formula  space group  case  theory  remark  result
svyatoslavite (Al2CaSi2O8)  -  valence-band holes  HSE06+SOC  The holes are so heavy that they may hop rather than move in bands, which the calculation assumes  Seebeck coefficient at 900 K (doping 1e+18 per cm³) 804 μV/K; Seebeck coefficient at 900 K (doping 1e+19 per cm³) 605 μV/K; Seebeck coefficient at 900 K (doping 1e+20 per cm³) 407 μV/K; Seebeck coefficient at 900 K (doping 1e+21 per cm³) 212 μV/K
MgV2O6  C2/m  at 300 K  r2SCAN  -  frequency below which heat is carried in 100 nm grains (50%) 131 cm-1; frequency below which heat is carried in 100 nm grains (90%) 644 cm-1
NbO-type WN  -  -  PBEsol+SOC  -  resistivity rise at 300 K 0.40 % per K; resistivity at 77 K 2.4 μΩ cm; resistivity of 8nm wire along best of three axes at 300 K 33 μΩ cm; current weighted mean free path at 300 K 6.2 nm; Drude lifetime at 300 K 8.7 fs; electronic thermal conductivity by Wiedemann Franz at 300 K 40 W/(m K)
TaFeP  Pnma  -  HSE06+SOC  -  undoped Seebeck coefficient (a, 300 K) 4 μV/K; undoped Seebeck coefficient (a, 600 K) 5 μV/K; undoped Seebeck coefficient (a, 900 K) 5 μV/K; undoped Seebeck coefficient (b, 300 K) -14 μV/K; undoped Seebeck coefficient (b, 600 K) -25 μV/K; undoped Seebeck coefficient (b, 900 K) -29 μV/K
rhombohedral CsGeBr3  R3m, no. 160  -  r2SCAN  -  refractive indices for light polarised (across c) 2.261; refractive indices for light polarised (along c) 2.234
Y5MgAg4  P4/mmm  -  r2SCAN  -  phonon energy below which half of the resistivity at 77 K lies 7.3 meV
NbFeF6  P-1, no. 2  -  r²SCAN+U and HSE06  -  static permittivity 6.4
Y2Te4O11  C2/c, no. 15  negative charge carriers (e⁻)  r²SCAN+SOC  -  Seebeck coefficient at 600 K (doping 1e+18 per cm³) -750 μV/K; Seebeck coefficient at 600 K (doping 1e+19 per cm³) -551 μV/K; Seebeck coefficient at 600 K (doping 1e+20 per cm³) -354 μV/K; Seebeck coefficient at 600 K (doping 1e+21 per cm³) -160 μV/K